{"formula": "vertical PtSSe/WS2 heterostructure of monolayers", "xc": "r²SCAN+rVV10", "interfacial binding energy (E_b) [meV Å⁻²]": 16.1, "vertical distance between the layers [Å]": 3.51, "interface dipole potential step [eV]": 0.000784}
{"formula": "vertical CaFI/W0.75Mo0.25Te2 heterostructure of monolayers", "xc": "r²SCAN+rVV10", "interfacial binding energy (E_b) [meV Å⁻²]": 12.5, "vertical distance between the layers [Å]": 3.90, "interface dipole potential step [eV]": -0.0997}
{"formula": "vertical MoTeSe/PtSeTe heterostructure of monolayers", "xc": "r²SCAN+rVV10", "interfacial binding energy (E_b) [meV Å⁻²]": 16.1, "vertical distance between the layers [Å]": 3.68, "interface dipole potential step [eV]": 0.114}
{"formula": "vertical InSe/PtO2 heterostructure of monolayers", "xc": "r²SCAN+rVV10", "interfacial binding energy (E_b) [meV Å⁻²]": 13.9, "vertical distance between the layers [Å]": 3.08, "interface dipole potential step [eV]": -0.129}
{"formula": "AlOCl on PdSe2", "xc": "r²SCAN+rVV10", "interfacial binding energy (E_b) [meV Å⁻²]": 10.6, "vertical distance between the layers [Å]": 3.34, "interface dipole potential step [eV]": -0.119}
{"formula": "vertical BiOCl/antimonene heterostructure of monolayers", "xc": "r²SCAN+rVV10", "interfacial binding energy (E_b) [meV Å⁻²]": 11.0, "vertical distance between the layers [Å]": 3.58, "interface dipole potential step [eV]": -0.0133}
{"formula": "InSe on In2Se3-oct", "xc": "r²SCAN+rVV10", "interfacial binding energy (E_b) [meV Å⁻²]": 12.1, "vertical distance between the layers [Å]": 3.49, "interface dipole potential step [eV]": -0.129}
{"formula": "vertical BN/PtSSe heterostructure of monolayers", "xc": "r²SCAN+rVV10", "interfacial binding energy (E_b) [meV Å⁻²]": 15.6, "vertical distance between the layers [Å]": 3.51, "interface dipole potential step [eV]": -0.191}
{"formula": "vertical ZrNI/SnSe2 heterostructure of monolayers", "xc": "r²SCAN+rVV10", "interfacial binding energy (E_b) [meV Å⁻²]": 13.5, "vertical distance between the layers [Å]": 3.67, "interface dipole potential step [eV]": -0.0612}
{"formula": "vertical ScOBr/WSe2 heterostructure of monolayers", "xc": "r²SCAN+rVV10", "interfacial binding energy (E_b) [meV Å⁻²]": 12.3, "vertical distance between the layers [Å]": 3.55, "interface dipole potential step [eV]": -0.0622}
{"formula": "vertical CF/BiOI heterostructure of monolayers", "xc": "r²SCAN+rVV10", "interfacial binding energy (E_b) [meV Å⁻²]": 11.6, "vertical distance between the layers [Å]": 3.21}
{"formula": "vertical LaOCl/HfS2 heterostructure of monolayers", "xc": "r²SCAN+rVV10", "interfacial binding energy (E_b) [meV Å⁻²]": 11.7, "vertical distance between the layers [Å]": 3.30, "interface dipole potential step [eV]": -0.0754}
{"formula": "vertical PtSeTe/MoSSe heterostructure of monolayers", "xc": "r²SCAN+rVV10", "interfacial binding energy (E_b) [meV Å⁻²]": 15.9, "vertical distance between the layers [Å]": 3.70, "interface dipole potential step [eV]": -0.0505}
{"formula": "vertical PtTeSe/W0.25Mo0.75Se2 heterostructure of monolayers", "xc": "r²SCAN+rVV10", "interfacial binding energy (E_b) [meV Å⁻²]": 16.1, "vertical distance between the layers [Å]": 3.44, "interface dipole potential step [eV]": 0.0899}
{"formula": "vertical CdBr2/WSi2N4 heterostructure of monolayers", "xc": "r²SCAN+rVV10", "interfacial binding energy (E_b) [meV Å⁻²]": 14.7, "vertical distance between the layers [Å]": 3.37, "interface dipole potential step [eV]": 0.0351}
{"formula": "vertical W0.25Mo0.75Se2/HfNI heterostructure of monolayers", "xc": "r²SCAN+rVV10", "interfacial binding energy (E_b) [meV Å⁻²]": 16.4, "vertical distance between the layers [Å]": 3.67, "interface dipole potential step [eV]": 0.0948}
{"formula": "vertical Ca(OH)2/MoSi2N4 heterostructure of monolayers", "xc": "r²SCAN+rVV10", "interfacial binding energy (E_b) [meV Å⁻²]": 14.2, "vertical distance between the layers [Å]": 2.30, "interface dipole potential step [eV]": 0.0125}
{"formula": "Mg(OH)2 on PtSeTe", "xc": "r²SCAN+rVV10", "interfacial binding energy (E_b) [meV Å⁻²]": 13.2, "vertical distance between the layers [Å]": 2.68, "interface dipole potential step [eV]": -0.221}
{"formula": "vertical ZrNBr/Sb2Te2Se heterostructure of monolayers", "xc": "r²SCAN+rVV10", "interfacial binding energy (E_b) [meV Å⁻²]": 13.5, "vertical distance between the layers [Å]": 3.65, "interface dipole potential step [eV]": -0.0450}
{"formula": "MgI2 on Sb2Te3", "xc": "r²SCAN+rVV10", "interfacial binding energy (E_b) [meV Å⁻²]": 10.8, "vertical distance between the layers [Å]": 3.87, "interface dipole potential step [eV]": -0.0901}
{"formula": "vertical arsenene/BiTeBr heterostructure of monolayers", "xc": "r²SCAN+rVV10", "interfacial binding energy (E_b) [meV Å⁻²]": 10.7, "vertical distance between the layers [Å]": 3.51, "interface dipole potential step [eV]": -0.0613}
{"formula": "vertical PtSe2/PbI2 heterostructure of monolayers", "xc": "r²SCAN+rVV10", "interfacial binding energy (E_b) [meV Å⁻²]": 10.9, "vertical distance between the layers [Å]": 3.61, "interface dipole potential step [eV]": 0.106}
{"formula": "vertical W0.5Mo0.5S2/MoTeSe heterostructure of monolayers", "xc": "r²SCAN+rVV10", "interfacial binding energy (E_b) [meV Å⁻²]": 17.6, "vertical distance between the layers [Å]": 3.44, "interface dipole potential step [eV]": -0.00813}
{"formula": "ScOBr on HfS2", "xc": "r²SCAN+rVV10", "interfacial binding energy (E_b) [meV Å⁻²]": 10.9, "vertical distance between the layers [Å]": 3.44, "interface dipole potential step [eV]": -0.0585}
{"formula": "vertical W0.25Mo0.75Se2/GaTe heterostructure of monolayers", "xc": "r²SCAN+rVV10", "interfacial binding energy (E_b) [meV Å⁻²]": 14.3, "vertical distance between the layers [Å]": 3.68, "interface dipole potential step [eV]": 0.0616}
{"formula": "vertical BiTeCl/MoSi2N4 heterostructure of monolayers", "xc": "r²SCAN+rVV10", "interfacial binding energy (E_b) [meV Å⁻²]": 13.6, "vertical distance between the layers [Å]": 3.23, "interface dipole potential step [eV]": 0.0304}
{"formula": "vertical PtTe2/HfS3 heterostructure of monolayers", "xc": "r²SCAN+rVV10", "remark": "unreliable, as it has next to no gap", "interfacial binding energy (E_b) [meV Å⁻²]": 16.5, "vertical distance between the layers [Å]": 3.54, "interface dipole potential step [eV]": -0.0748}
{"formula": "vertical MoTeS/BiOI heterostructure of monolayers", "xc": "r²SCAN+rVV10", "interfacial binding energy (E_b) [meV Å⁻²]": 14.2, "vertical distance between the layers [Å]": 3.54, "interface dipole potential step [eV]": 0.108}
{"formula": "vertical TiNBr/W0.25Mo0.75S2 heterostructure of monolayers", "xc": "r²SCAN+rVV10", "interfacial binding energy (E_b) [meV Å⁻²]": 13.6, "vertical distance between the layers [Å]": 3.44, "interface dipole potential step [eV]": -0.0658}
{"formula": "vertical GaS/WSeS heterostructure of monolayers", "xc": "r²SCAN+rVV10", "interfacial binding energy (E_b) [meV Å⁻²]": 15.0, "vertical distance between the layers [Å]": 3.42, "interface dipole potential step [eV]": -0.0484}
{"formula": "vertical PbO/WSi2N4 heterostructure of monolayers", "xc": "r²SCAN+rVV10", "interfacial binding energy (E_b) [meV Å⁻²]": 13.2, "vertical distance between the layers [Å]": 3.63, "interface dipole potential step [eV]": 0.153}
{"formula": "vertical MoSSe/MoTeSe heterostructure of monolayers", "xc": "r²SCAN+rVV10", "interfacial binding energy (E_b) [meV Å⁻²]": 17.5, "vertical distance between the layers [Å]": 3.52, "interface dipole potential step [eV]": -0.0373}